Computed values

rutile cell of 16 TiO2 formula units with 2 Ti replaced with Al and 1 O atom removed, lowest-energy arrangement considered, (101) film with in-plane lattice parameters fixed to those of RuO2, SG P1, axes as in ideal rutile by DFT-LDA (remark: the same calculation in r2SCAN+rVV10 missed its lab check; the rutile cell can't hold a distortion that may lower it; for one orientation of the dopants; the cell is polar, so this may be a frozen ferroelectric's response; r2SCAN+rVV10 missed a lab check of how strain shifts anatase's soft mode; undoped rutile TiO2 comes out much too soft) → frequency of the soft mode polarized along a 91 1/cm, ω_soft (E ∥ b) 93 1/cm, c-axis soft-mode frequency 67 1/cm, proportion of the ionic dielectric response along a arising from the soft phonon 0.25, fraction of the b-axis ionic permittivity due to the soft mode 0.16, soft-mode fraction of the ionic dielectric tensor component ε_ion,cc 0.51
anatase cell of 8 TiO2 units with Zn occupying 1 of the Ti sites and 1 of the interstitial sites, minimum-energy configuration among those examined, symmetry P1, at zero applied stress, ideal anatase axes ordered a ≤ b by DFT-LDA (remark: the same calculation in r2SCAN+rVV10 missed its lab check; the cell is polar, so this may be a frozen ferroelectric's response) → frequency of the soft mode polarized along a 95 1/cm, ω_soft (E ∥ b) 216 1/cm, c-axis soft-mode frequency 360 1/cm, proportion of the ionic dielectric response along a arising from the soft phonon 0.10, fraction of the b-axis ionic permittivity due to the soft mode 0.13, soft-mode fraction of the ionic dielectric tensor component ε_ion,cc 0.09
TiO2 in the rutile structure with Zr occupying 1 of the Ti sites in 8 formula units, (001) epi film, biaxial strain 0%, SG C2/m, ideal rutile axes a ≤ b by DFT-LDA (remark: the same calculation in r2SCAN+rVV10 missed its lab check; r2SCAN+rVV10 missed a lab check of how strain shifts anatase's soft mode; undoped rutile TiO2 comes out much too soft) → frequency of the soft mode polarized along a 51 1/cm, ω_soft (E ∥ b) 51 1/cm, c-axis soft-mode frequency 87 1/cm, proportion of the ionic dielectric response along a arising from the soft phonon 0.31, fraction of the b-axis ionic permittivity due to the soft mode 0.31, soft-mode fraction of the ionic dielectric tensor component ε_ion,cc 0.49
rutile TiO2 with 1 Sn for Ti in 8 formula units, (001) film at -2% biaxial strain, space group C2/m, the ideal rutile cell's axes a ≤ b by DFT (PBEsol) (remark: the same calculation in r2SCAN+rVV10 missed its lab check; functionals give different space groups; r2SCAN+rVV10 missed a lab check of how strain shifts anatase's soft mode; undoped rutile TiO2 comes out much too soft) → frequency of the soft mode polarized along a 34 1/cm, ω_soft (E ∥ b) 34 1/cm, c-axis soft-mode frequency 34 1/cm, proportion of the ionic dielectric response along a arising from the soft phonon 0.66, fraction of the b-axis ionic permittivity due to the soft mode 0.66, soft-mode fraction of the ionic dielectric tensor component ε_ion,cc 0.32
8-formula-unit SrHfO3 perovskite supercell with 1 La substituted for Sr and 1 N for O, configuration: lowest-energy found, stress: none, space group: Pm, axes: pseudocubic (a ≤ b ≤ c) by DFT-LDA (remark: the same calculation in r2SCAN+rVV10 missed its lab check) → frequency of the soft mode polarized along a 187 1/cm, ω_soft (E ∥ b) 187 1/cm, c-axis soft-mode frequency 130 1/cm, proportion of the ionic dielectric response along a arising from the soft phonon 0.16, fraction of the b-axis ionic permittivity due to the soft mode 0.13, soft-mode fraction of the ionic dielectric tensor component ε_ion,cc 0.21
Ca-substituted perovskite SrZrO3 (4 Ca on Sr sites per 8 formula units), stress-free crystal modeled by one SQS with Pm symmetry, pseudocubic lattice constants a ≤ b ≤ c by DFT (PBEsol) (remark: the same calculation in r2SCAN+rVV10 missed its lab check; the perovskite cell's tilts and polarity may come from its cation order; the cell is polar, so this may be a frozen ferroelectric's response) → frequency of the soft mode polarized along a 59 1/cm, ω_soft (E ∥ b) 158 1/cm, c-axis soft-mode frequency 172 1/cm, proportion of the ionic dielectric response along a arising from the soft phonon 0.12, fraction of the b-axis ionic permittivity due to the soft mode 0.15, soft-mode fraction of the ionic dielectric tensor component ε_ion,cc 0.11
rutile TiO2 with 1 Al for Ti and 1 F for O in 8 formula units, lowest arrangement found, (001) film at +2% biaxial strain, space group Cm, the ideal rutile cell's axes a ≤ b by DFT-LDA (remark: the same calculation in r2SCAN+rVV10 missed its lab check; the cell is polar, so this may be a frozen ferroelectric's response; r2SCAN+rVV10 missed a lab check of how strain shifts anatase's soft mode; undoped rutile TiO2 comes out much too soft) → frequency of the soft mode polarized along a 94 1/cm, ω_soft (E ∥ b) 94 1/cm, c-axis soft-mode frequency 111 1/cm, proportion of the ionic dielectric response along a arising from the soft phonon 0.15, fraction of the b-axis ionic permittivity due to the soft mode 0.15, soft-mode fraction of the ionic dielectric tensor component ε_ion,cc 0.69
RP Sr2HfO4, (001) film, 0% epitaxial strain, P42/ncm phase, ideal RP cell axes, a ≤ b by DFT (PBEsol) (remark: the same calculation in r2SCAN+rVV10 missed its lab check; r2SCAN+rVV10 missed a lab check of how strain shifts anatase's soft mode) → frequency of the soft mode polarized along a 131 1/cm, ω_soft (E ∥ b) 131 1/cm, c-axis soft-mode frequency 156 1/cm, proportion of the ionic dielectric response along a arising from the soft phonon 0.12, fraction of the b-axis ionic permittivity due to the soft mode 0.12, soft-mode fraction of the ionic dielectric tensor component ε_ion,cc 0.23
anatase TiO2 with 1 Ba for Ti and 2 Ta for Ti in 16 formula units, lowest arrangement found, stress-free, space group P1, the ideal anatase cell's axes a ≤ b by DFT-LDA (remark: the same calculation in r2SCAN+rVV10 missed its lab check; the cell is polar, so this may be a frozen ferroelectric's response) → frequency of the soft mode polarized along a 243 1/cm, ω_soft (E ∥ b) 248 1/cm, c-axis soft-mode frequency 320 1/cm, proportion of the ionic dielectric response along a arising from the soft phonon 0.11, fraction of the b-axis ionic permittivity due to the soft mode 0.15, soft-mode fraction of the ionic dielectric tensor component ε_ion,cc 0.27
TiO2 in its rutile form, (100) film at -0.5% biaxial strain, space group Pnnm, the ideal rutile cell's axes by r2SCAN+rVV10 (remark: this method missed its lab check; r2SCAN+rVV10 missed a lab check of how strain shifts anatase's soft mode; undoped rutile TiO2 comes out much too soft) → frequency of the soft mode polarized along a 114 1/cm, ω_soft (E ∥ b) 123 1/cm, c-axis soft-mode frequency 123 1/cm, proportion of the ionic dielectric response along a arising from the soft phonon 0.98, fraction of the b-axis ionic permittivity due to the soft mode 0.98, soft-mode fraction of the ionic dielectric tensor component ε_ion,cc 1
anatase TiO2 with 1 La for Ti and 1 F for O in 16 formula units, lowest arrangement found, stress-free, space group Pm, the ideal anatase cell's axes a ≤ b by DFT-LDA (remark: the same calculation in r2SCAN+rVV10 missed its lab check; the cell is polar, so this may be a frozen ferroelectric's response) → frequency of the soft mode polarized along a 240 1/cm, ω_soft (E ∥ b) 245 1/cm, c-axis soft-mode frequency 313 1/cm, proportion of the ionic dielectric response along a arising from the soft phonon 0.30, fraction of the b-axis ionic permittivity due to the soft mode 0.21, soft-mode fraction of the ionic dielectric tensor component ε_ion,cc 0.32
Hf-substituted perovskite SrTiO3 (3 Hf on Ti sites per 8 formula units), SQS, no configurational averaging, zero stress, space group: P1, pseudocubic axes: a ≤ b ≤ c by DFT (PBEsol) (remark: the same calculation in r2SCAN+rVV10 missed its lab check; the cell is polar, so this may be a frozen ferroelectric's response; omits the quantum motion that keeps real SrTiO3 non-polar) → frequency of the soft mode polarized along a 82 1/cm, ω_soft (E ∥ b) 81 1/cm, c-axis soft-mode frequency 185 1/cm, proportion of the ionic dielectric response along a arising from the soft phonon 0.13, fraction of the b-axis ionic permittivity due to the soft mode 0.11, soft-mode fraction of the ionic dielectric tensor component ε_ion,cc 0.21
RP Sr3Ti2O7, (001) film at +3% biaxial strain, space group Cmc21, the ideal Ruddlesden-Popper cell's axes a ≤ b by r2SCAN+rVV10 (remark: this method missed its lab check; the cell is polar, so this may be a frozen ferroelectric's response; r2SCAN+rVV10 missed a lab check of how strain shifts anatase's soft mode) → frequency of the soft mode polarized along a 122 1/cm, ω_soft (E ∥ b) 122 1/cm, c-axis soft-mode frequency 197 1/cm, proportion of the ionic dielectric response along a arising from the soft phonon 0.38, fraction of the b-axis ionic permittivity due to the soft mode 0.38, soft-mode fraction of the ionic dielectric tensor component ε_ion,cc 0.27
perovskite SrTiO3 supercell of 8 formula units with 1 Ti replaced by Al and another 1 by Nb, configuration: lowest-energy found, stress: none, space group: Pm, axes: pseudocubic (a ≤ b ≤ c) by DFT-LDA (remark: the same calculation in r2SCAN+rVV10 missed its lab check; the cell is polar, so this may be a frozen ferroelectric's response; omits the quantum motion that keeps real SrTiO3 non-polar) → frequency of the soft mode polarized along a 80 1/cm, ω_soft (E ∥ b) 80 1/cm, c-axis soft-mode frequency 102 1/cm, proportion of the ionic dielectric response along a arising from the soft phonon 0.40, fraction of the b-axis ionic permittivity due to the soft mode 0.42, soft-mode fraction of the ionic dielectric tensor component ε_ion,cc 0.66
B1 MgO with 4 substitutional Be on the Mg sublattice per 16-formula-unit supercell, one quasi-random cell, (001) film clamped to the lattice of NbN, space group P1, pseudocubic axes a ≤ b by r2SCAN+rVV10 (remark: this method missed its lab check; the rock-salt cell is far from its ideal form; r2SCAN+rVV10 missed a lab check of how strain shifts anatase's soft mode) → frequency of the soft mode polarized along a 102 1/cm, ω_soft (E ∥ b) 102 1/cm, c-axis soft-mode frequency 176 1/cm, proportion of the ionic dielectric response along a arising from the soft phonon 0.16, fraction of the b-axis ionic permittivity due to the soft mode 0.12, soft-mode fraction of the ionic dielectric tensor component ε_ion,cc 0.15
perovskite (CaTiO3)_8 cell with Y occupying 2 of the Ca positions and 1 more left vacant, configuration: lowest-energy found, stress: none, space group: Pm, axes: pseudocubic (a ≤ b ≤ c) by r2SCAN+rVV10 (remark: this method missed its lab check; the perovskite cell's tilts and polarity may come from its cation order; the cell is polar, so this may be a frozen ferroelectric's response) → frequency of the soft mode polarized along a 123 1/cm, ω_soft (E ∥ b) 86 1/cm, c-axis soft-mode frequency 158 1/cm, proportion of the ionic dielectric response along a arising from the soft phonon 0.45, fraction of the b-axis ionic permittivity due to the soft mode 0.56, soft-mode fraction of the ionic dielectric tensor component ε_ion,cc 0.14